DFT results

| Compound | Symmetry | Functional | Remark | Formation energy [eV atom⁻¹] |
|---|---|---|---|---|
| Sc5RhCu4 | P4/mmm | PET-OMAD-S (machine-learned potential) | - | -0.42 |
| YAu | Cmcm | AM05 | doubtful: it includes the strain energy of another functional's geometry | -0.86 |